* ordered Ba0.5Sr0.5NbO3 in P4/mmm: SCAN (remark: doubtful: it includes the strain energy of another functional's geometry) energy of mixing ΔE_mix (reference states: SrNbO3 and BaNbO3, both in space group P4/mbm) 1.937 meV per atom